GaIn₅As₂P₄ (P1); r²SCAN+rVV10; ΔH_f: -0.4 eV/atom
lanthanum yttrium sulfide La₂YS₃ (Immm); revTPSS (remark: doubtful: it includes the strain energy of another functional's geometry); ΔH_f: -2.2 eV/atom
ReSTe (P6₃mc); GGA-PBE (remark: doubtful: it includes the strain energy of another functional's geometry); ΔH_f: 0.0 eV/atom
Ge₂Al₂S₅ (P3̄m1); vdW-DF-C09; ΔH_f: -0.9 eV/atom
Sc3AlInN5 (Cm); r²SCAN; ΔH_f: -1.5 eV/atom
La4Y2O9 (C2/m); SevenNet-l3i5 (machine-learned potential); ΔH_f: -3.4 eV/atom
CdPbSSe (R3m); PET-MAD-S 1.6 (machine-learned potential); ΔH_f: -0.6 eV/atom
aluminum indium sulfide AlInS₃ (R3c); r²SCAN+rVV10; ΔH_f: -1.0 eV/atom